Task: estimate the r2SCAN+rVV10 result for Pca21-phase ZrO2 with tin on 3.12% of its cation sites and charge-uncompensated vacancies on 1.56% of its O sites (cell and ions relaxed to zero stress, single Zr31SnO63 SQS cell) (remark: not checked against measurements).
Answer: lattice constant a 5.282 Å, lattice constant b 5.052 Å and lattice constant c 5.092 Å

Q: What does DFT-PBEsol give for rutile TiO2 codoped with 2 Sc_Ti and 2 Ta_Ti per 8 f.u. (lowest arrangement found, stress-free, space group Ima2, the ideal rutile cell's axes a ≤ b) (remark: not checked against measurements)?
A: The lattice constant a is 4.672 Å, the lattice constant b is 4.672 Å, the lattice constant c is 3.046 Å, the volume per formula unit is 33.24 Å³ and the largest deviation of a cell angle from 90° is 0.8 degrees.

Task: estimate the r2SCAN+rVV10 result for wurtzite Al0.67Sc0.33N with La on 16.7% of the cation sites ((0001) film at +1% biaxial strain, one quasi-random Al24Sc16La8N48 cell) (remark: not checked against measurements).
Answer: lattice constant a 3.451 Å and lattice constant c 5.099 Å

Task: estimate the DFT-HSE06 result for wurtzite AlN with Be on 8.33% of the cation sites and Ge on 8.33% of the cation sites (stress-free, one quasi-random Al40Be4Ge4N48 cell) (remark: not checked against measurements).
Answer: lattice constant a 3.087 Å and lattice constant c 4.945 Å

Task: estimate the DFT-r2SCAN result for zinc blende AlN with Zn on 6.25% of the cation sites and compensating vacancies on 2.08% of the N sites (stress-free, one quasi-random Al45Zn3N47 cell) (remark: not checked against measurements).
Answer: lattice constant a 4.391 Å

Task: estimate the r2SCAN+rVV10 result for nitrogen-deficient layered hexagonal Al0.67Sc0.33N (no buckling allowed) with Mg at a cation fraction of 12.5% compensated by vacancies at 4.17% of the nitrogen positions (cell and ions relaxed to zero stress, single Al26Sc16Mg6N46 SQS cell) (remark: not checked against measurements).
Answer: lattice constant a 3.478 Å and lattice constant c 4.296 Å

Q: What does r2SCAN+rVV10 give for a (111) SrTiO3/SrHfO3 perovskite SL (2 and 2 cation planes in turn, stress-free, space group Pc, pseudocubic axes a ≤ b ≤ c) (remark: not checked against measurements)?
A: The lattice constant a is 3.981 Å, the lattice constant b is 3.994 Å, the lattice constant c is 3.994 Å, the volume per formula unit is 63.50 Å³, the mean bond angle at the anions that join octahedra is 163.8 degrees and the largest deviation of a cell angle from 90° is 0.2 degrees.

Task: estimate the r2SCAN+rVV10 result for AlN:Sc (27.1 cat%), layered hexagonal structure with the layers fixed flat (lattice-matched in plane to wurtzite (0001), biaxially strained by -1%, one SQS supercell (Al35Sc13N48)) (remark: not checked against measurements).
Answer: lattice constant a 3.196 Å and lattice constant c 4.518 Å